First-principles data

Calculations on ZrMoS4 (P-6m2) with PBE+D3(BJ) yield a compression modulus of 53 GPa.
With DFT-PBE, we obtain for β-silicon carbide a compression modulus of 213 GPa. Measurements on SiC (F-43m) find a bulk modulus of 227 GPa (3C, Raman).
With PET-OMat-S (machine-learned potential), we obtain for orthorhombic NiPtGeSi (Pmn2₁) a compression modulus of 147 GPa.
With MACE-MPA-0 (machine-learned potential), we obtain for monoclinic Co₂PdPtSi₃Ge (Pm) a compression modulus of 169 GPa.
Calculations on Ga3Al2PSb2As2 (Cm) with PET-OMat-S (machine-learned potential) yield a compression modulus of 57 GPa.
With DFT-PBE, we obtain for YScInN3 (I4mm) a compression modulus of 167 GPa.
Calculations on orthorhombic WTaCN (Pmm2) with DFT-PBEsol yield a compression modulus of 384 GPa.
With SevenNet-l3i5 (machine-learned potential), we obtain for ZnCdRh4O8 (F-43m) a compression modulus of 163 GPa.
Calculations on tetragonal ordered K₂Se₀.₅S₀.₅ (P4/mmm) with PET-OMat-S+D3(BJ) (machine-learned potential) yield a compression modulus of 20 GPa.
Calculations on TiIrO4 (Cmmm) with DFT-PBE yield a compression modulus of 241 GPa.
With DFT-PBEsol, we obtain for trigonal CuCo (P3̄m1) a compression modulus of 194 GPa.
Calculations on trigonal SnSi₅C₆ (P3m1) with PET-MAD-S 1.6 (machine-learned potential) yield a compression modulus of 197 GPa.
Calculations on rhombohedral ordered Sr₀.₅Ca₀.₅CO₃ (R3̄) with MACE-MPA-0 (machine-learned potential) yield a compression modulus of 68 GPa.
Calculations on trigonal Al₃PAsSb (P3m1) with MACE-MPA-0 (machine-learned potential) yield a compression modulus of 72 GPa.
With MACE-MPA-0 (machine-learned potential), we obtain for monoclinic Li₁₀PNCl₄ (Pm) a compression modulus of 29 GPa.
With PET-MAD-S 1.6 (machine-learned potential), we obtain for trigonal Ta₆C₂N (P312) a compression modulus of 259 GPa.
Calculations on cubic Ag₄Mg₃Li (Im3̄m) with PET-OMat-S (machine-learned potential) yield a compression modulus of 57 GPa.
With MACE-MPA-0 (machine-learned potential), we obtain for monoclinic Ni₃Co₅Nb₃ (Cm) a compression modulus of 221 GPa.
With PET-OMat-S (machine-learned potential), we obtain for rhombohedral ordered HgS₀.₂Te₀.₈ (R3m) a compression modulus of 34 GPa.
With MACE-MPA-0 (machine-learned potential), we obtain for Au9Cd3SnPb2 (R3) a compression modulus of 65 GPa.
Calculations on rhombohedral scandium aluminate (R3̄) with SevenNet-l3i5 (machine-learned potential) yield a compression modulus of 192 GPa. Experiment gives ScAlO3 (GdFeO3-type perovskite, Pnma) a bulk modulus of 218 GPa (isothermal, from high-pressure compression).
With PET-OMat-S (machine-learned potential), we obtain for zinc-blende GaN (F-43m) a compression modulus of 166 GPa. Experimentally, GaN (wurtzite, P63mc) has a bulk modulus of 195 GPa.
Calculations on rhombohedral ordered Cd₀.₄Zn₀.₆S₀.₆Se₀.₄ (R3m) with PET-OMat-S (machine-learned potential) yield a compression modulus of 55 GPa.
Calculations on orthorhombic PtNiCoFe (Imm2) with PET-OMat-S (machine-learned potential) yield a compression modulus of 173 GPa.
With MACE-MPA-0+D3(BJ) (machine-learned potential), we obtain for rhombohedral ordered Ge₁.₅Si₁.₅N₄ (R3) a compression modulus of 224 GPa.
With MACE-MPA-0 (machine-learned potential), we obtain for tetragonal RuPbO₄ (P4̄2₁m) a compression modulus of 119 GPa.
With DFT-PBE, we obtain for Cd2HgZn2S5 (R3m) a compression modulus of 57 GPa.
With DFT-PBEsol, we obtain for triclinic PbLi₃NaO₄ (P1̄) a compression modulus of 72 GPa.
Calculations on triclinic ordered Ga₀.₈Al₀.₂As₀.₁P₀.₃Sb₀.₆ (P1) with PET-MAD-S 1.6+D3(BJ) (machine-learned potential) yield a compression modulus of 61 GPa.
With SevenNet-0 (machine-learned potential), we obtain for trigonal W₂Mo₄C₃Si₃ (P321) a compression modulus of 247 GPa.
With MACE-MPA-0 (machine-learned potential), we obtain for orthorhombic Au₅Pt₃Sr₈As₈ (Amm2) a compression modulus of 63 GPa.
With SevenNet-0 (machine-learned potential), we obtain for monoclinic ordered Sn₀.₂₅Si₀.₂₅Ge₀.₅O₂ (P2/m) a compression modulus of 221 GPa.